Simulation summary

Calculations on Hf<sub>6</sub>C in #162 with PET-MAD-S 1.6 (machine-learned potential) yield a G<sub>VRH</sub> of 69.56 GPa, a VRH Young's modulus of 169.8 GPa, an elastic stiffness constant C<sub>11</sub> of 198.4 GPa, an elastic stiffness constant C<sub>12</sub> of 56.12 GPa, an elastic stiffness constant C<sub>13</sub> of 44.50 GPa and an elastic stiffness constant C<sub>33</sub> of 223.6 GPa.